[GGA-PBEsol] ScSbO3 (R3m, #160): volume = 15 Å³/atom
[GGA-PBEsol] CuGaSn(10-11) surface (R-3m, #166), 11.0 Å film: density of states within about 0.2 eV of the Fermi level = 0.327 states/eV per atom